Compound  Space group  System  Method  Theoretical band gap [eV]
NbPd$_7$ (100) surface  I4/mmm  5.9 Å film  PBEsol  0.0
InTaOBr$_4$  C2  2D sheet, 2 layers  HSEsol+SOC  1.5
Zr$_2$CoGe (110) surface  P2$_1$/m  9.0 Å film  HSE06  0.0
Ba$_6$Zn$_2$HgIn$_3$  Immm  -  PBEsol  0.0
IrGe$_4$ (001) surface  Ccce  5.7 Å film  optB88-vdW  0.0
Sr$_2$FeReO$_6$ (100) surface  I4/m  5.5 Å film  r2SCAN+rVV10  0.7
CaScPt$_2$Al (100) surface  I$\bar{4}$m2  12.5 Å film  HSEsol  0.0
Ti$_4$VGe$_3$ (101) surface  I4/mcm  4.4 Å film  HSE06  0.0